First-principles data

compound  space group  case  functional  remark  result
Sr2TiSnO6(1 0 0) surface  No. 87  11.3 Å thick layer  PBE  -  average distance from each atom to its closest neighbor 2.061 Å; slab thickness between the outermost nuclei 10.77 Å; smallest interatomic separation 1.766 Å
YSc2InN4  No. 10  -  PBEsol  -  atomic volume 12.3 Å3/atom
Li6AsPO8  No. 6  -  PBE  -  density ρ 2.755 g cm⁻³; average distance from each atom to its closest neighbor 1.761 Å; lattice constant a 4.956 Å; b-axis length 6.253 Å; unit-cell parameter c 5.359 Å; β (conventional cell) 90.19 deg
CdZnSnO4  Pmma  -  PBE  -  calculated bandgap 0.46 eV
SnSi2  Imma  -  r²SCAN  doubtful  density of states within about 0.2 eV of the Fermi energy 0.046 states/eV per atom
Ga2PSb(11-20) surface  No. 160  8.3 Å thick layer  PBE  -  valence band maximum below the vacuum level 4.86 eV
Hf2Zr2N3  R3m  -  PBE  -  density of states within about 0.2 eV of the Fermi energy 0.653 states/eV per atom
MgZnO2  No. 8  neutral missing Zn atom (V_Zn) (site 1 of 4), 32-atom supercell, referenced to the pure elements  PBEsol  -  defect formation enthalpy ΔHf 6.00 eV
molybdenum diselenide (MoSe2)  No. 11  two-dimensional structure, thickness of 2 layers  SevenNet-0+D3(BJ) (machine-learned potential)  doubtful  cleaving energy 0.54 J m⁻²
SrAlSi  No. 187  -  r²SCAN  -  lattice constant a 4.251 Å; unit-cell parameter c 4.778 Å
YInGa2N4  No. 82  Y-site Pb (Pb_Y), 1-in-4 replacement  SevenNet-l3i5+D3(BJ) (machine-learned potential)  -  ΔE_sub 4.68 eV
Al2PAs(11-20) surface  No. 160  3.9 Å thick layer  PBEsol  -  valence band maximum below the vacuum level 5.85 eV
InBF4  Pnma  Se substituting for F (site 3 of 3), 1 in 16  optB86b-vdW  doubtful  cell spin magnetic moment 0.499 μB; largest local magnetic moment (spin contribution) 0.189 μB
K2AgInCl6  No. 225  -  PBEsol  -  bulk modulus B 34 GPa
GaBP2(11-20) surface  No. 156  3.5 Å thick layer  RPBE  -  valence band maximum below the vacuum level 5.50 eV
tin tetrafluoride (SnF4)  No. 139  two-dimensional structure, thickness of 2 layers  LDA  -  valence band maximum below the vacuum level 10.97 eV
SnGe3S2Se2  Pm  sheet, 2 layers  HSE06@PBE  -  calculated bandgap 1.59 eV
BiSbTe3  No. 12  two-dimensional structure, thickness of 2 layers  LDA  -  EA 4.65 eV
silver sulphide (Ag2S)  No. 63  S-site I (I_S), 1-in-8 replacement  PW91  doubtful: it includes the strain energy of another functional's geometry  ΔE_sub 1.07 eV
Ni2PAsS2  P21  -  PBEsol  doubtful: it includes the strain energy of another functional's geometry  formation energy -0.44 eV per atom
face-centered cubic rhodium metal(3 1 1) surface  -  4.6 Å thick layer  PBEsol  -  average distance from each atom to its closest neighbor 2.487 Å; slab thickness between the outermost nuclei 2.902 Å; smallest interatomic separation 2.487 Å
InAlAsSb  P3m1  Sn substituting for As (next to 4 Al), 16.7% Sn  r²SCAN  -  calculated energy of the lowest unoccupied state relative to the highest occupied state 0.000 eV
TlBiSeTe(11-20) surface  No. 160  6.5 Å thick layer  PBE  -  valence band maximum below the vacuum level 4.37 eV
HfTi2VO8  No. 8  -  WC  doubtful: it includes the strain energy of another functional's geometry  formation energy -2.97 eV per atom
In2GaSc2AlN6  Cm  -  PBE  -  atomic volume 13.7 Å3/atom
GdNiSi(1 0 0) surface  No. 129  4.0 Å thick layer  PBEsol  doubtful  density of states within about 0.2 eV of the Fermi energy 1.106 states/eV per atom; degree of spin polarisation around EF -19.37 %
RuCoNi2  Cm  -  WC  -  density of states within about 0.4 eV of the Fermi energy 1.458 states/eV per atom; degree of spin polarisation around EF -23.98 %; largest local magnetic moment (spin contribution) 1.393 μB
Hf2ZrN2  No. 10  -  PBEsol  -  calculated bandgap 0.00 eV
tantalum diarsenide (TaAs2)  No. 12  neutral missing As atom (V_As) (5-fold site), -0.8% biaxial (010) strain, 36-atom supercell, As-rich conditions  MACE-MPA-0 (machine-learned potential)  -  defect formation enthalpy ΔHf 2.54 eV
Pt2Pd2Se4TeS3  -  two-dimensional structure  PBE0@PBE  -  calculated bandgap 2.74 eV
Si3CGe2(1 0 0) surface  No. 119  5.4 Å thick layer  PBEsol  -  average distance from each atom to its closest neighbor 2.169 Å; slab thickness between the outermost nuclei 4.720 Å; smallest interatomic separation 1.876 Å
YScAlN3  No. 156  neutral missing Y atom (V_Y), cell size N_atoms = 24  LDA  doubtful  cell spin magnetic moment 0.225 μB; largest local magnetic moment (spin contribution) 0.026 μB